Computed values

r2SCAN predicts that trigonal Ti2Cu2O (11-22) (space group P-3m1, trigonal) has a work function φ of 3.32 eV.

r2SCAN gives cubic Pd37Se30 (space group Pm-3m, cubic) a net spin moment of 0.00 μB/atom.

PBEsol gives CuCdSb (space group F-43m) a bulk modulus of 81 GPa.

r2SCAN+D4 gives rhombohedral H2Si2O3 (space group R-3m, rhombohedral) a net spin moment of 0.00 μB/atom.

r2SCAN+rVV10 predicts that rhombohedral ZnPdF6 (space group R-3, rhombohedral) has a bulk modulus of 52 GPa.

HSE06 predicts that triclinic AgTa2F12 (space group P-1, triclinic) has a calculated minimum direct band gap of 3.24 eV.

HSE06 predicts that tetragonal ordered InSb0.25As0.25P0.5 (space group I-4, tetragonal) has a calculated E_g of 0.75 eV.

r2SCAN predicts that tetragonal GaIr2O6 (110) (space group P42/mnm, tetragonal) has a work function φ of 6.42 eV.

r2SCAN gives ScHf3TaC5 (space group R-3m) an E_f of -0.89 eV/atom.

r2SCAN predicts that hexagonal La2O3 (space group P-3m1) has a D_calc of 6.58 g/cm3, an energy relative to competing phases of -448 meV atom⁻¹ and a cohesive energy per atom of 6.96 eV/atom. Measurements on La2O3 (P-3m1) find a density of 6.51 g/cm³ (hexagonal, X-ray) and a cohesive energy of 7.0141 eV per atom (0 K).

r2SCAN+rVV10 predicts that cubic Sb(SO4)F3 (space group P213, cubic) has a conduction-band density of states effective mass of 0.76 m0, a DOS effective mass m_d* for holes of 41.06 m0, a minimum interband spacing to the next-higher band over near-edge electron states of 0.99 eV, a lightest principal electron mass of 0.78 m0, a heaviest principal electron mass of 0.78 m0 and an energy separation between the CBM and the opposite-spin conduction band edge of 0.00 eV.

r2SCAN gives orthorhombic TiSi (space group Cmcm, orthorhombic) a D_calc of 4.27 g/cm3, a cohesive energy per atom of 5.47 eV/atom and a density of states at the Fermi level of 0.309 per eV per atom. Measurements on TiSi (Pnma) find a density of 4.21 g/cm³ (X-ray).

the study of adsorption in BEEF-vdW (on RPBE's structures) predicts that monoclinic HfTi2CN2 (51-1) (space group C2/m, monoclinic) has a BEEF-vdW ensemble uncertainty in the H adsorption energy of 0.24 eV.

r2SCAN gives orthorhombic MgAlB6 (space group Cmce, orthorhombic) a D_calc of 2.49 g/cm3, an energy relative to competing phases of 188 meV atom⁻¹ and a cohesive energy per atom of 5.28 eV/atom.

r2SCAN predicts that monoclinic AgTaO3 (space group C2/m, monoclinic) has a bulk modulus of 71 GPa.

r2SCAN+rVV10 predicts that orthorhombic CsBa4LaSi6 (space group Pmmn, orthorhombic) has a net spin moment of 0.00 μB/atom.